Simulation summary

WC run on Ni3Ga in Pm-3m, (111) surface, 6.1 Å film finished: magnetic moment per atom = 0.20 μB/atom